DFT results

InGaAl2O6 in Cm | rSCAN (remark: doubtful: it includes the strain energy of another functional's geometry) | ΔH$_{mix}$ relative to GaAlO$_3$ (Cm) and InAlO$_3$ (Cm): -24.69 meV per atom